First-principles data

| formula | symmetry | case | functional | result | expt. |
|---|---|---|---|---|---|
| HfTi4N6 | Cmcm | - | LDA | shear modulus 178 GPa; Young's modulus 442 GPa | - |
| Zr3SnO8 | P2 | - | r²SCAN | shear modulus 64 GPa; Young's modulus 169 GPa | - |
| Zn₂PtMn | Pmmn, #59 | - | r²SCAN | shear modulus 55 GPa; Young's modulus 145 GPa | - |
| Zn₄SeS₃ | R3m, #160 | - | r²SCAN | energy of formation -0.9 eV per atom | - |
| berlinite (AlPO4) | P3121 | - | G₀W₀@r²SCAN | calculated band gap by G0W0 9.77 eV | AlPO4 (phase not stated): optical gap 8.1 eV |
| Ni₅GeAs | P4/mmm, #123 | - | r²SCAN | net moment 0.0 μB per atom | - |
| LaY3O6 | Ia-3 | - | HSE06 | calculated least direct gap 5.56 eV; calculated band gap with spin-orbit coupling 5.46 eV; density 5.32 g/cm³; energy above competing phases 26 meV/atom | - |
| Bi2SeS2 | Pnma | no spin | r²SCAN | calculated least direct gap 1.59 eV | - |
| ScPtGe | Pnma | - | r²SCAN | net moment 0.0 μB per atom | - |
| Ga₃MgTb | I-4m2, #119 | - | r²SCAN | energy of formation -0.5 eV per atom | - |
| Sn₄Pd₈DyLi₃ | Pm-3m, #221 | - | r²SCAN | bulk modulus 117 GPa | - |
| Zn₅SeS₄ | I-4m2, #119 | - | G₀W₀@r²SCAN (with r²SCAN's spin-orbit coupling added) | calculated least direct gap by G0W0 with spin-orbit coupling 3.36 eV; calculated excess of the least direct gap over the band gap by G0W0 with spin-orbit coupling 0.00 eV | - |